Formula  Space group  System  Theory  Result
ordered PbTe0.25Se0.75  Pm-3m  -  PBEsol  highest Γ-point phonon frequency of the simulation cell 105.0 cm^-1; PbSe–PbTe mixing energy (Fm-3m endmembers as reference) 26.55 meV atom⁻¹
LiCuInGaO4  P3m1  -  PBE  highest Γ-point phonon frequency of the simulation cell 850.8 cm^-1
zinc-blende AlAs  F-43m  -  vdW-DF-C09  highest Γ-point phonon frequency of the simulation cell 385.1 cm^-1
wurtzite CdTe  P63mc  -  PBEsol  highest Γ-point phonon frequency of the simulation cell 154.5 cm^-1
ordered Rb2Se0.5S0.5  P4/mmm  -  PBE  highest Γ-point phonon frequency of the simulation cell 148.8 cm^-1; Rb2Se–Rb2S mixing energy (Fm-3m endmembers as reference) 2.741 meV atom⁻¹
ordered Ba0.75Sr0.25SnO3  Im-3m  -  SevenNet-l3i5 (machine-learned potential)  highest Γ-point phonon frequency of the simulation cell 683.1 cm^-1; BaSnO3–SrSnO3 mixing energy (Pm-3m endmembers as reference) 0.663 meV atom⁻¹
ScBiO2Se  Cmcm  -  SevenNet-0 (machine-learned potential)  highest Γ-point phonon frequency of the simulation cell 563.1 cm^-1
Cu4SO  P-43m  -  PBE  highest Γ-point phonon frequency of the simulation cell 562.9 cm^-1; isotropic Poisson ratio (VRH) 0.475; polycrystalline longitudinal sound velocity 4.228 km s⁻¹; speed of sound (shear waves, polycrystal) 0.920 km s⁻¹; Debye temperature ΘD from the average sound velocity 123.3 K
ordered Si0.875Ge0.125  Cm  -  PBE  highest Γ-point phonon frequency of the simulation cell 489.9 cm^-1; alloy formation energy referenced to the P63/mmc phases of germanium and silicon 9.599 meV atom⁻¹
CaCdSn4Cu2O8  I4mm  -  PBE+D3(BJ)  highest Γ-point phonon frequency of the simulation cell 546.5 cm^-1
ordered Ba0.5Sr0.5TeO3  Pm  -  SevenNet-0+D3(BJ) (machine-learned potential)  highest Γ-point phonon frequency of the simulation cell 715.1 cm^-1
LiAg3Se2  C2/m  -  PET-OMAD-S (machine-learned potential)  highest Γ-point phonon frequency of the simulation cell 248.9 cm^-1
SbAs3  R3m  -  PET-OMat-S (machine-learned potential)  highest Γ-point phonon frequency of the simulation cell 229.7 cm^-1
SiC  P-6m2  -  r2SCAN  highest Γ-point phonon frequency of the simulation cell 890.0 cm^-1
corundum (Al2O3)  -  -  LDA  highest Γ-point phonon frequency of the simulation cell 754.4 cm^-1
ordered In0.5Ga0.25Al0.25N  Pm  -  PET-OMAD-S (machine-learned potential)  highest Γ-point phonon frequency of the simulation cell 677.3 cm^-1; Ga3AlN4–In3AlN4 mixing energy (Pm endmembers as reference) -2.480 meV atom⁻¹
Sr2SbPSe6  -  two-dimensional structure  PET-MAD-S 1.6 (machine-learned potential)  highest Γ-point phonon frequency of the simulation cell 433.0 cm^-1
B1 MgS  -  -  PBEsol  highest Γ-point phonon frequency of the simulation cell 306.5 cm^-1
ordered Si0.125Ge0.875  P-43m  -  PBEsol  highest Γ-point phonon frequency of the simulation cell 376.8 cm^-1; alloy formation energy referenced to the Fd-3m phases of silicon and germanium 6.047 meV atom⁻¹
Ga2PAs  P3m1  -  GFN1-xTB (tight binding)  highest Γ-point phonon frequency of the simulation cell 320.2 cm^-1
ZnCd5S6  P31m  -  PBEsol  highest Γ-point phonon frequency of the simulation cell 309.7 cm^-1; ZnS–CdS mixing energy (P63mc endmembers as reference) 4.637 meV atom⁻¹
ordered In0.25Ga0.75Te  I-42m  -  PBEsol  highest Γ-point phonon frequency of the simulation cell 203.1 cm^-1
GeC2O6  C222  -  PBEsol  highest Γ-point phonon frequency of the simulation cell 1190 cm^-1; directional harmonic mean hole mass ⟨1/mh*⟩⁻¹ 1.990 m₀
CsRb3Cl4  Pm-3m  -  PBEsol  highest Γ-point phonon frequency of the simulation cell 139.2 cm^-1; CsCl–RbCl mixing energy (Fm-3m endmembers as reference) 9.209 meV atom⁻¹